When the (11-20) surface of Mg2AsCl in R3m (4.4 Å film) is calculated with SCAN (remark: doubtful: it includes the strain energy of another functional's geometry), the surface energy σ is 0.36 J m-2.
When the (0001) surface of ScZn3 in P63/mmc (4.3 Å film) is calculated with DFT-PBEsol, the surface energy σ is 1.33 J m-2.
We ran PET-OMat-S (machine-learned potential) on the (11-20) surface of Ga3Al2Sb5 in R3m (4.4 Å film) and found that its surface energy σ is 0.41 J m-2.
We ran DFT-PBEsol on the (10-10) surface of Sc2InN3 in P-3m1 (8.4 Å film) and found that its surface energy σ is 2.92 J m-2.
We ran vdW-DF on HfZrCN(11-20) in R3m, No. 160 (film 6.5 angstroms in thickness) (remark: doubtful: it includes the strain energy of another functional's geometry) and found that its surface energy σ is 3.09 J m-2.
We ran CHGNet 0.3.0 (machine-learned potential) on sodium bismuth sulfide(11-20) in R-3m, No. 166 (film 4.0 angstroms in thickness) and found that its surface energy σ is 0.14 J m-2.
When alpha-molybdenum diboride(11-20) (film 4.5 angstroms in thickness) is calculated with DFT (r2SCAN), the surface energy σ is 2.32 J m-2.
When the (110) surface of HfZrN2 in P4/mmm (6.9 Å film) is calculated with PET-OMAD-S (machine-learned potential), the surface energy σ is 1.41 J m-2.
We ran DFT-PBEsol on the (110) surface of PbCl2 in Fm-3m (12.2 Å film) and found that its surface energy σ is 0.20 J m-2.
We ran DFT-PBEsol on the (11-20) surface of GaAlPSb in P3m1 (8.2 Å film) and found that its surface energy σ is 0.46 J m-2.
We ran PET-MAD-S 1.6 (machine-learned potential) on the (100) surface of GaAl4P3As2 in Imm2 (5.9 Å film) and found that its surface energy σ is 0.95 J m-2.
We ran DFT-PBE on In2Hf2O7(0 1 0) in C2/m, No. 12 (film 4.5 angstroms in thickness) (remark: doubtful: it includes the strain energy of another functional's geometry) and found that its surface energy σ is 0.93 J m-2.
When RuCoSi2(0 0 1) in P2_1, No. 4 (film 13.7 angstroms in thickness) is calculated with DFT (r2SCAN) (remark: doubtful: it includes the strain energy of another functional's geometry), the surface energy σ is 2.16 J m-2.
We ran SevenNet-0 (machine-learned potential) on GdPd2P2(1 0 0) in I4/mmm, No. 139 (film 4.1 angstroms in thickness) and found that its surface energy σ is 0.88 J m-2.
When TiWSi4(1 1 0) in F222, No. 22 (film 6.0 angstroms in thickness) is calculated with DFT-PBE (remark: doubtful: it includes the strain energy of another functional's geometry), the surface energy σ is 2.44 J m-2.
When WSiC2(11-20) in P6_3mc, No. 186 (film 7.7 angstroms in thickness) is calculated with DFT-PBE (remark: doubtful: it includes the strain energy of another functional's geometry), the surface energy σ is 1.94 J m-2.
We ran DFT (LDA) on TiBrCl(1 0 0) in P4/nmm, No. 129 (film 11.0 angstroms in thickness) and found that its surface energy σ is 0.34 J m-2.
When δ-hafnium nitride(0 0 1) (film 13.5 angstroms in thickness) is calculated with DFT (r2SCAN), the surface energy σ is 1.63 J m-2.
We ran DFT-PBEsol on ordered GeS0.4Te0.6(0 1 0) in Cm, No. 8 (film 6.0 angstroms in thickness) and found that its surface energy σ is 0.43 J m-2.
When AuGe2(3 1 1) in Fm-3m, No. 225 (film 9.3 angstroms in thickness) is calculated with DFT (LDA), the surface energy σ is 0.84 J m-2.
When MoFe(0 1 0) in Cmme, No. 67 (film 8.3 angstroms in thickness) is calculated with EAM (force field), the surface energy σ is 1.71 J m-2.
When AuAg(10-10) in R-3m, No. 166 (film 5.1 angstroms in thickness) is calculated with revPBE (remark: doubtful: it includes the strain energy of another functional's geometry), the surface energy σ is 0.63 J m-2.
We ran DFT-PBEsol on CoNi(10-10) in R-3m, No. 166 (film 5.6 angstroms in thickness) and found that its surface energy σ is 2.80 J m-2.
When ordered InP0.6Sb0.4(1 0 0) in I-4m2, No. 119 (film 6.5 angstroms in thickness) is calculated with PBE+D3 (remark: doubtful: it includes the strain energy of another functional's geometry), the surface energy σ is 0.67 J m-2.